crystal & case & theory & remark & result \\
\hline
substrate-free HfO$_2$ film with a thickness of 8 cation layers, cut parallel to the (110) plane of the polar Pca21 crystal & polar axis c, with 2 × (O replaced by 2 F) on each face per 36 Å² cell & one-shot HSE06 on r2SCAN+rVV10 orbitals and geometries & not checked against measurements; the k-mesh can miss a band edge & depth of the bulk conduction band minimum below the mean vacuum level of the two faces 4.21 eV \\
free-standing (100) slab of antipolar orthorhombic (Pbca) Hf$_{0.5}$Zr$_{0.5}$O$_2$ with 6 cation layers & indexed on a 10.0 × 5.2 × 5.1 Å cell, Hf and Zr in alternate planes, at +1.5% biaxial strain, bare & one-shot HSE06 on r2SCAN+rVV10 orbitals and geometries & not checked against measurements; the k-mesh can miss a band edge & depth of the bulk conduction band minimum below the mean vacuum level of the two faces 3.01 eV \\
substrate-free ZrO$_2$ film with a thickness of 6 cation layers, cut parallel to the (001) plane of the polar Pca21 crystal & polar axis c, at -1.5% biaxial strain, with 1 × (OH⁻ added on the positive face and H⁺ added on the negative face) per 26 Å² cell & r2SCAN+rVV10 & not checked against measurements; sensitive to the arrangement of H; the k-mesh can miss a band edge & E$_{vac}$ − E$_{CBM}$(bulk) at the positive polar face 2.34 eV; EA (bulk band edge, negative polar face) 2.80 eV \\
substrate-free ultrathin film of anatase-type TiO$_2$ (parent space group I41/amd, (001) orientation, 6 cation layers) & 2×2 cell, with 1 × (O replaced by 2 Cl) on each face per 57 Å² cell & one-shot HSE06 on r2SCAN+rVV10 orbitals and geometries & not checked against measurements; one-shot gaps come out too wide in this compound; the k-mesh can miss a band edge & depth of the bulk conduction band minimum below the mean vacuum level of the two faces 5.19 eV \\
freestanding corundum-type Al$_2$O$_3$ (α phase, R$\bar{3}$c) nanosheet with (11$\bar{2}$0) faces and a thickness of 6 cation layers & indexed on a 4.8 × 4.8 × 13.0 Å cell, with 2 HCl taken up on each face per 36 Å² cell & one-shot HSE06 on r2SCAN+rVV10 orbitals and geometries & not checked against measurements; sensitive to the arrangement of H; the k-mesh can miss a band edge & depth of the bulk conduction band minimum below the mean vacuum level of the two faces 1.56 eV \\